r2SCAN run on MgZr2N3 (P-3m1) finished: phonon-limited resistivity at 300 K along the best direction in r2SCAN = 49.03 μΩ cm, ratio of the highest to the lowest resistivity by direction in r2SCAN = 3.70, phonon-limited resistivity at 77 K by Ziman's formula in r2SCAN = 8.06 μΩ cm, rise of the phonon-limited resistivity with temperature at 300 K = 0.401 % per K, Drude lifetime of the electrons at 300 K in r2SCAN = 3.9 fs, plasma energy in r2SCAN = 4.39 eV
r2SCAN run on Sc3ZnAl7Ge (Pmmm) finished: phonon-limited resistivity at 300 K along the best direction in r2SCAN = 9.53 μΩ cm, ratio of the highest to the lowest resistivity by direction in r2SCAN = 1.24, phonon-limited resistivity at 77 K by Ziman's formula in r2SCAN = 1.09 μΩ cm, rise of the phonon-limited resistivity with temperature at 300 K in r2SCAN = 0.393 % per K, Drude lifetime of the electrons at 300 K in r2SCAN = 15.4 fs, plasma energy in r2SCAN = 5.48 eV
r2SCAN run on trigonal BeNi2Si2 (P-3m1, #164) finished: phonon-limited resistivity at 300 K along the best direction in r2SCAN = 6.13 μΩ cm, ratio of the highest to the lowest resistivity by direction in r2SCAN = 1.22, phonon-limited resistivity at 77 K by Ziman's formula in r2SCAN = 0.51 μΩ cm, rise of the phonon-limited resistivity with temperature at 300 K = 0.431 % per K, Drude lifetime of the electrons at 300 K in r2SCAN = 24.7 fs, plasma energy in r2SCAN = 5.33 eV
r2SCAN run on rhombohedral In7O12Sn (R-3, #148) finished: phonon-limited resistivity at 300 K along the best direction in r2SCAN = 12.74 μΩ cm
r2SCAN run on rhombohedral BeC2Hf2 (R3m, #160) finished: phonon-limited resistivity at 300 K along the best direction in r2SCAN = 11.40 μΩ cm, ratio of the highest to the lowest resistivity by direction in r2SCAN = 1.07, phonon-limited resistivity at 77 K by Ziman's formula in r2SCAN = 0.98 μΩ cm, rise of the phonon-limited resistivity with temperature at 300 K = 0.492 % per K, Drude lifetime of the electrons at 300 K in r2SCAN = 33.1 fs, plasma energy in r2SCAN = 3.51 eV
r2SCAN run on monoclinic CuNi3Si4 (Pm, #6) finished: phonon-limited resistivity at 300 K along the best direction in r2SCAN = 11.09 μΩ cm, ratio of the highest to the lowest resistivity by direction in r2SCAN = 1.16, phonon-limited resistivity at 77 K by Ziman's formula in r2SCAN = 1.41 μΩ cm, rise of the phonon-limited resistivity with temperature at 300 K in r2SCAN = 0.386 % per K, Drude lifetime of the electrons at 300 K in r2SCAN = 13.2 fs, plasma energy in r2SCAN = 5.62 eV
r2SCAN run on SrNiGa6 (P4/mmm) finished: phonon-limited resistivity at 300 K along the best direction in r2SCAN = 11.56 μΩ cm, ratio of the highest to the lowest resistivity by direction in r2SCAN = 2.61, phonon-limited resistivity at 77 K by Ziman's formula in r2SCAN = 2.56 μΩ cm, rise of the phonon-limited resistivity with temperature at 300 K in r2SCAN = 0.355 % per K, Drude lifetime of the electrons at 300 K in r2SCAN = 11.0 fs, plasma energy in r2SCAN = 5.53 eV
r2SCAN run on tetragonal AsHf4Si3Te4 (P-42m, #111) finished: phonon-limited resistivity at 300 K along the best direction in r2SCAN = 12.12 μΩ cm, ratio of the highest to the lowest resistivity by direction in r2SCAN = 22.93, phonon-limited resistivity at 77 K by Ziman's formula in r2SCAN = 2.24 μΩ cm, rise of the phonon-limited resistivity with temperature at 300 K in r2SCAN = 0.387 % per K, Drude lifetime of the electrons at 300 K in r2SCAN = 24.5 fs, plasma energy in r2SCAN = 3.35 eV
r2SCAN run on rhombohedral Li3Pd2 (R-3m, #166) finished: phonon-limited resistivity at 300 K along the best direction in r2SCAN = 6.57 μΩ cm, ratio of the highest to the lowest resistivity by direction in r2SCAN = 1.75, phonon-limited resistivity at 77 K by Ziman's formula in r2SCAN = 1.61 μΩ cm, rise of the phonon-limited resistivity with temperature at 300 K in r2SCAN = 0.373 % per K, Drude lifetime of the electrons at 300 K = 22.6 fs, plasma energy in r2SCAN = 4.84 eV
r2SCAN run on trigonal K2O2Y (P-3m1, #164) finished: phonon-limited resistivity at 300 K along the best direction in r2SCAN = 2.38 μΩ cm, ratio of the highest to the lowest resistivity by direction in r2SCAN = 593.69, phonon-limited resistivity at 77 K by Ziman's formula in r2SCAN = 0.56 μΩ cm, rise of the phonon-limited resistivity with temperature at 300 K in r2SCAN = 0.374 % per K, Drude lifetime of the electrons at 300 K in r2SCAN = 211.8 fs, plasma energy in r2SCAN = 2.55 eV
r2SCAN run on tetragonal Au2InY2 (P4/mbm, #127) finished: phonon-limited resistivity at 300 K along the best direction in r2SCAN = 25.40 μΩ cm, ratio of the highest to the lowest resistivity by direction in r2SCAN = 2.66, phonon-limited resistivity at 77 K by Ziman's formula in r2SCAN = 9.32 μΩ cm, rise of the phonon-limited resistivity with temperature at 300 K in r2SCAN = 0.343 % per K, Drude lifetime of the electrons at 300 K in r2SCAN = 7.0 fs, plasma energy in r2SCAN = 4.01 eV
r2SCAN run on Hf4SnGe3Te4 (P-42m) finished: phonon-limited resistivity at 300 K along the best direction in r2SCAN = 13.20 μΩ cm, ratio of the highest to the lowest resistivity by direction in r2SCAN = 11.80, phonon-limited resistivity at 77 K by Ziman's formula in r2SCAN = 2.95 μΩ cm, rise of the phonon-limited resistivity with temperature at 300 K in r2SCAN = 0.362 % per K, Drude lifetime of the electrons at 300 K in r2SCAN = 24.1 fs, plasma energy in r2SCAN = 3.27 eV